| Formula | Case | Functional | Remark | Result |
|---|---|---|---|---|
| amorphous phase of In-Ga-Zn-O with 3:2:1 cation stoichiometry | O atom (bonded to 1 Ga and 3 Zn; 2.70 Å from the defect) at interstitial H (charge -1; as a hydroxyl; nearest metals In at 2.4 Å, Zn at 2.4 Å, In at 2.5 Å, Ga at 2.6 Å and In at 3.1 Å) | LAK on r2SCAN geometries | such values missed their lab check; a learned potential made the glass; metals trap two of the electrons, and in HSE06 such forms are almost never as stable as charge +1; the sign means little, as η is near 1 | ¹⁷O NMR quadrupolar coupling parameter C_Q 3.72 MHz |
| bare RuAl(110) | ordered monolayer of the carboxylic acid C12H25NO2 (R-COOH → RCOO* + ½ H2, R = 11-aminoundecyl), 3.19 molecules per nm², 2 per cell | BEEF-vdW on rev-vdW-DF2 geometries | this kind of calculation missed its lab check; r2SCAN+rVV10's magnetism here may be an artefact; such changes were mostly too negative | ΔWF upon coating -1.71 eV |